First-principles data

Compound  Case  Method  Remark  Formation energy taking CH4(g), H2O(g) and H2(g) as reference states [eV]  ΔΔE_ads vs. clean surface (positive = weaker binding) [eV]
CH3CHOH on the (0001) surface of ruthenium precovered with 9.8 oxygen atoms per nm²  surface cell area 1.02 nm²  RPBE//rev-vdW-DF2  the same calculation in rev-vdW-DF2 missed its lab check on clean surfaces  2.85  0.39